Calculated properties

When rhombohedral ZrSn(BO3)2 (R-3, No. 148) is calculated with HSE06 hybrid DFT, the calculated band gap is 4.55 eV.
When a (001)-oriented surface of tetragonal NaBa2Sc2Os6Si6 (I4/mmm, No. 139) is calculated with r2SCAN meta-GGA, the work function is 2.53 eV.
We ran r2SCAN meta-GGA on NiPt3 (P-3m1) (remark: the magnetic order is undecided) and found that its largest atomic moment is 1.16 μB, its magnetisation is 0.36 T, its size of the spin polarisation at Fermi level is 4 % and its lead of parallel spins over the best other order is 0.0 meV per magnetic atom.
In the lab, CsLuO2 (phase not stated) shows a density of 7.8 g/cm³. When hexagonal CsLuO2 (P6_3/mmc, No. 194) is calculated with r2SCAN meta-GGA, the density is 7.99 g/cm³, the energy above competing phases is 5 meV/atom and the cohesive energy is 5.54 eV/atom.